Computed values

r2SCAN gives a single F-for-O substitution in an amorphous oxide with cation composition In:Ga:Zn = 1:4:1 (charge +1, as a fluoride ion, with F bonded to Ga at 2.00 Å, Zn at 2.01 Å) (remark: a learned potential made the glass) a highest local vibrational mode frequency of the defect (harmonic, frozen host) of 367 cm⁻¹ and a q_Bader of that F of -0.80 e. r2SCAN predicts that an O vacancy holding one H in amorphous In-Ga-Zn oxide (In:Ga:Zn = 2:3:1) (charge -1, with H bonded to Zn at 1.64 Å, Zn at 1.66 Å, and 2.48 Å from the nearest O) (remark: a learned potential made the glass; this method's wavenumbers just missed their lab check) has a harmonic ν_max of H of 1531 cm⁻¹ and a Q_B(H) of -0.45 e. ωB97M-V//r2SCAN+rVV10 gives the reaction O-H* + HfCl4 → O-HfCl3* + HCl at a full inhibitor layer of (dimethylamino)trimethylsilane (bound by SiMe3(NMe2) + H* → SiC3H9* + C2H7N; 3.4 per nm²), less one molecule per cell, on a-TiO2 with a surface OH coverage of 4.1 per nm² (1.46 nm² cell) (remark: not checked against measurements; one patch of a glass that a learned potential made) a transition-state energy referenced to the reactants at infinite separation of -0.88 eV, an activation energy E_a referenced to the adsorbed state of 1.09 eV, a change in transition-state energy on inhibition, inhibited minus uninhibited, most favourable site on each surface of 0.56 eV, a reaction energy from the separated reactants to the adsorbed products of -1.15 eV and a net reaction energy with reactants and products at infinite separation of -0.89 eV. LC-ωPBE-D3(BJ)/SMD//B3LYP-D4 with no outer waters predicts that the aqueous conversion of [CrF3(OH)2(H2O)]²⁻ (octahedral, quartet) to [CrF3(OH)2]²⁻ (square pyramidal, quartet) (balanced by liquid water) (remark: not checked against measurements) has a standard free energy change ΔG° at 25 °C of 13.8 kJ mol⁻¹.